{"compound": "elementary step SiHBr3* → SiBr3* + H* over the silicon-terminated (021) facet of C49-phase TiSi2 (axis convention a < c < b)", "method": "harmonic transition-state theory on RPBE//rev-vdW-DF2", "base-10 logarithm of the per-site reverse rate constant in s⁻¹ at 300 °C and unit coverages": 4.3, "log10 γ at 300 °C, γ = reaction probability per gas-surface collision": -10.1}
{"compound": "Mo", "space_group": "Im-3m", "system": "Rh migration by the vacancy mechanism, on Mo's site, paired with a vacancy of Mo", "method": "r2SCAN", "remark": "not checked against measurements", "E_m (3D) [eV]": 1.33, "maximum saddle-point energy of the dopant-moving jumps, with the lowest dopant–vacancy pair as zero [eV]": 0.97, "impurity–vacancy binding energy (positive if attractive) [eV]": 0.56}
{"compound": "Ti-N bond-breaking reaction in wet etching of an oxidized titanium nitride surface (modeled as the cluster Ti(OH)3-NH2) by aqueous HCl", "system": "via initial addition of the incoming ligand to the metal, 1 M etchant as a preformed complex, 3 added explicit waters", "method": "PBE0-D3(BJ)/SMD//B3LYP-D4", "remark": "this method missed its lab check; includes the metal's uptake of water; the metal may hold too few waters", "free energy of the product complex with respect to the isolated reactants at 25 °C [kJ/mol]": -48.6}
{"compound": "gas-phase reaction Ga(NMe2)3 → GaH(NMe2)2 + MeN=CH2", "method": "transition-state theory on ωB97M(2)//PBE0-D3(BJ)", "remark": "not checked against measurements", "log10 of the high-pressure-limit rate constant in s⁻¹ at 200 °C": -8.0, "log10 of the high-pressure-limit rate constant in s⁻¹ at 300 °C": -4.2, "log10 of the high-pressure-limit rate constant in s⁻¹ at 400 °C": -1.6}
{"compound": "hydrogenated amorphous silicon carbonitride (SiCN:H) with 21% H (modelled as Si46N32C26H28)", "system": "one H2 molecule, at one cell's lowest site, centred 2.42 Å from the nearest atom of the undisturbed glass, closest contact H to H 2.38 Å", "method": "r2SCAN+rVV10", "remark": "not checked against measurements; the glass is a bond-switching model; for the intact gas, which may also react with the glass", "incorporation energy relative to the isolated gas species (negative if bound) [eV]": -0.15, "zero-point energy (ZPE) contribution to the energy of solution [eV]": 0.05}
{"compound": "precursor complex for the gas-phase AlF3 + SiF2 → Al(SiF3)F2 insertion", "system": "2S+1 = 1", "method": "ωB97M-V//ωB97X-D3(BJ)", "remark": "not checked against measurements", "relative enthalpy at 298 K (vs. separated reactants) [kJ/mol]": -37.6}
{"compound": "LaSi2", "space_group": "I41/amd", "system": "interstitial La", "method": "r2SCAN", "remark": "not checked against measurements; its lowest form is La on Si's site plus Si interstitial; a lower path may exist", "migration volume ΔV_m along [001] [Å^3]": -5.6, "attempt frequency ν* along the c axis (Vineyard) [THz]": 34, "absolute value of the imaginary vibrational frequency at the transition state for the jump along the c axis [THz]": 1.4}
{"compound": "isolated system of one neutral boron atom and one neutral iodine atom", "system": "lowest-energy electronic solution found, vs. two non-interacting atoms", "method": "scalar-relativistic PBE0", "remark": "not checked against measurements", "V(r = 0.5 Å) [eV]": 600.1, "V(r = 0.6 Å) [eV]": 350.1, "V(r = 0.7 Å) [eV]": 212.4, "V(r = 0.8 Å) [eV]": 135.1, "V(r = 0.9 Å) [eV]": 89.19, "V(r = 1 Å) [eV]": 59.60}
{"compound": "anatase TiO2 with 2 Pb for Ti and 2 O vacancies in 8 formula units", "system": "lowest arrangement found, stress-free, space group P-1, the ideal anatase cell's axes a ≤ b", "method": "LDA", "remark": "the same calculation in r2SCAN+rVV10 missed its lab check; the anatase cell is probably only metastable", "ω_soft (E ∥ a) [cm^-1]": 187, "frequency of the b-polarised soft phonon [cm^-1]": 80, "soft-mode frequency (E ∥ c) [cm^-1]": 102, "relative weight of the soft mode in the phonon part of the permittivity (E ∥ a)": 0.13, "b-axis soft-mode contribution normalized to the b-axis ionic dielectric constant": 0.24, "Δε_soft/ε_ion along c": 0.16}
{"compound": "the reaction SiH2CH3* → SiHCH3* + H* on Si-terminated PtSi(011) (axes b < a < c)", "method": "harmonic transition-state theory on r2SCAN+rVV10//rev-vdW-DF2", "remark": "the same calculation in rev-vdW-DF2 missed its lab check on barriers", "log10 of the forward rate constant in s⁻¹ at 200 °C": 5.1, "log10 of the forward rate constant in s⁻¹ at 300 °C": 6.3, "log10 of the forward rate constant in s⁻¹ at 400 °C": 7.2, "base-10 logarithm of the per-site reverse rate constant in s⁻¹ at 300 °C and unit coverages": 3.5}
{"compound": "gaseous NbCl5(OH2)⁺", "system": "doublet, cation of: aquapentachloroniobium", "method": "ωB97X-D3(BJ)", "maximum Hirshfeld N_α − N_β on one Cl atom": 0.53, "Hirshfeld spin population on the aqua ligand": 0.0}
{"compound": "SiBr3I/Mo3Si(110) (Si-terminated)", "method": "detailed balance with unit sticking on r2SCAN+rVV10//rev-vdW-DF2", "remark": "the same calculation in rev-vdW-DF2 missed its lab check on binding energies", "log10 of the thermal desorption rate constant k_des in s⁻¹ at 200 °C": 8.4, "log10 of the thermal desorption rate constant k_des in s⁻¹ at 300 °C": 9.8, "log10 of the thermal desorption rate constant k_des in s⁻¹ at 400 °C": 10.8}